PET-OMat-S (machine-learned potential) gives NiCoHfSi2 (No. 129) (remark: without LO-TO splitting) a highest Γ-point phonon frequency of 509 cm-1.